Q: What does HSE06 with spin-orbit coupling where it matters, averaged at 300 K, over all directions give for Hg2VO3 [P-1] (carriers: holes)?
A: The mean hole mass in HSE06 is 0.60 mₑ.

Task: estimate the HSE06 with spin-orbit coupling where it matters, averaged at 300 K, over all directions result for Sm2O2Te [I4/mmm] (remark: without spin-orbit coupling).
Answer: mean hole mass in HSE06 0.46 mₑ

Q: What does HSE06 with spin-orbit coupling where it matters, averaged at 300 K, over all directions give for Ba3MgCd5As6 [P31m]?
A: The mean hole mass in HSE06 is 0.33 mₑ.

Q: What does HSE06 with spin-orbit coupling where it matters, averaged at 300 K give for Ca2PbS3 [Cmcm] (carriers: both)?
A: The mean hole mass in HSE06 is 0.19 mₑ.

Q: What does HSE06 with spin-orbit coupling where it matters, averaged at 300 K, over all directions give for Cs5Ag2PO4 [P-42m] (carriers: holes)?
A: The mean hole mass in HSE06 is 0.81 mₑ.

Q: What does HSE06 with spin-orbit coupling where it matters, averaged at 300 K, over all directions give for LiGaN [P-3m1]?
A: The mean hole mass in HSE06 is 0.58 mₑ.

Q: What does HSE06 with spin-orbit coupling where it matters, averaged at 300 K, over all directions give for Ag2S3 [Fdd2]?
A: The mean hole mass in HSE06 is 0.59 mₑ.

Q: What does HSE06 with spin-orbit coupling where it matters, averaged at 300 K give for GeSe [R-3m] (carriers: holes)?
A: The mean hole mass in HSE06 is 0.49 mₑ.